DFT results

DFT-r2SCAN predicts that NbZnB (Cmcm) has a mass density of 7.42 g/cc, an energy relative to competing phases of 148 meV/atom, a cohesive energy of 5.12 eV per atom and a DOS(EF) of 0.48 per eV per atom.
DFT-r2SCAN gives CsMgPO4·6H2O (F-43m) a mass density of 2.38 g/cc, an energy relative to competing phases of -16 meV/atom and a cohesive energy of 4.02 eV per atom. In experiments on CsMgPO4(H2O)6 (phase not stated), the density is 2.43 g/cm³ (298.55 K).
r²SCAN+U predicts that NiBaKF7 (P2_1/m) (no spin) has a mass density of 4.03 g/cc.
r²SCAN+D4 gives beta-HfNI a mass density of 8.46 g/cc.
DFT-PBE gives Tl3KO2F4 (Pmc2_1) a mass density of 7.04 g/cc, an energy relative to competing phases of 41 meV/atom and a cohesive energy of 3.36 eV per atom.
DFT-r2SCAN predicts that PtNdSi (I4_1md) has a mass density of 9.54 g/cc, an energy relative to competing phases of -59 meV/atom and a DOS(EF) of 0.66 per eV per atom.
optB86b-vdW gives BiIO6 (R3) a mass density of 5.90 g/cc and an energy relative to competing phases of 307 meV/atom.
r²SCAN+rVV10 gives Li2MgS2 (P-3m1) a mass density of 2.14 g/cc, an energy relative to competing phases of 26 meV/atom and a cohesive energy of 3.80 eV per atom.
DFT-r2SCAN gives rhombohedral AlLiK2F6 a mass density of 3.04 g/cc, an energy relative to competing phases of -29 meV/atom and a cohesive energy of 4.70 eV per atom. Experimentally, AlLiK2F6 (high-temperature form, P3m1) has a density of 2.998 g/cm³ (single crystal, X-ray density, X-ray diffraction).
r²SCAN+rVV10 predicts that HgCsSbSe3 (P2_1/c) has a mass density of 5.87 g/cc, an energy relative to competing phases of -9 meV/atom and a cohesive energy of 2.73 eV per atom.
r²SCAN+rVV10 gives KLaSbH (P4/nmm) a mass density of 4.43 g/cc, an energy relative to competing phases of 126 meV/atom, a cohesive energy of 3.37 eV per atom and a DOS(EF) of 0.32 per eV per atom.
DFT-r2SCAN gives c-Zr3N4 (I-43d) a mass density of 7.03 g/cc, an energy relative to competing phases of 61 meV/atom and a cohesive energy of 6.92 eV per atom. When it is measured, the density is 7.15 g/cm³ (cubic (c-Zr3N4)).